First-principles data

Y₃Ru₂Ni in P4/mmm, under biaxial strain of +2% in the (110) plane
functional: optB88-vdW
DOS near EF (about ±0.2 eV): 0.463 states/eV per atom

Ir₇Cu in Fm3̄m, in the unit cell of Pt₇Cu
functional: LAK
remark: doubtful
DOS near EF (about ±0.2 eV): 1.468 states/eV per atom

SrCaMn4Ge4 in Cmmm
functional: PBEsol+SOC
DOS near EF (about ±0.2 eV): 0.805 states/eV per atom
largest local magnetic moment (spin contribution): 3.213 μ_B
largest single-atom μ_orb (magnitude): 0.022 μ_B

Ti4GeC2P in P-6m2, on the lattice of Hf4GeC2P
functional: r2SCAN-L
remark: doubtful: the average over energy may be far from the value at the Fermi level itself, and can even change the other way
DOS near EF (about ±0.2 eV): 0.449 states/eV per atom

ScCuZnAl in F4̄3m
functional: GGA-PBEsol
DOS near EF (about ±0.2 eV): 0.286 states/eV per atom
average electron speed at the Fermi level: 8.103 10⁵ m/s
Hill shear modulus: 52.35 GPa
Young's modulus E in the Hill approximation: 135.1 GPa
elastic stiffness c11: 146.7 GPa
elastic stiffness c12: 87.32 GPa

ordered In₁.₅Ga₀.₅Te₃ in R3
functional: rSCAN
DOS near EF (about ±0.2 eV): 0.140 states/eV per atom

SnSe in P3m1, on the lattice of SnS
functional: rev-vdW-DF2
remark: doubtful: it relaxed to a cell whose proportions differ from the given one's by over 8%
DOS near EF (about ±0.2 eV): 0.133 states/eV per atom

LaRuIrGa₂ in I4̄m2
functional: PBEsol+SOC
DOS near EF (about ±0.2 eV): 0.419 states/eV per atom

Pt₂CuSi in P4/mmm, in the unit cell of Rh₂CuSi
functional: vdW-DF3-opt1
DOS near EF (about ±0.2 eV): 0.421 states/eV per atom
average electron speed at the Fermi level: 6.039 10⁵ m/s

rock-salt HfN
functional: DFT-LDA
DOS near EF (about ±0.2 eV): 0.291 states/eV per atom
average electron speed at the Fermi level: 11.28 10⁵ m/s

SrPt3P in I4mm, on the lattice of CaPt3P
functional: GGA-PBEsol
DOS near EF (about ±0.2 eV): 0.577 states/eV per atom
free-carrier plasma energy averaged over all directions: 3.940 eV
in-plane Drude plasma frequency: 3.381 eV
Drude ħω_p (c-axis component): 4.869 eV
directionally averaged resistivity–mean free path product: 12.82 10⁻¹⁶ Ω m²
product of resistivity and electron mean free path in the ab plane: 18.41 10⁻¹⁶ Ω m²

ordered ScTe₀.₅S₀.₅ in P6₃/mmc, under biaxial strain of -2.4% in the (0001) plane
functional: DFT-LDA
DOS near EF (about ±0.2 eV): 0.269 states/eV per atom
energy relative to the unstrained structure: 11.98 meV/atom
mean in-plane stress σ∥ (positive = tensile): -3.948 GPa

La₂Ni₃Ga in P6̄m2
functional: HISS
DOS near EF (about ±0.2 eV): 0.523 states/eV per atom

Sr₂Ir₂GaGe in P4mm
functional: GGA-PBEsol
DOS near EF (about ±0.2 eV): 0.511 states/eV per atom

Ga₃AlN₃Sb in R3m
functional: r2SCAN+D3(BJ)
remark: doubtful
DOS near EF (about ±0.2 eV): 0.164 states/eV per atom

NbV₂C₂ in R3̄m
functional: GGA-PBEsol
DOS near EF (about ±0.2 eV): 0.523 states/eV per atom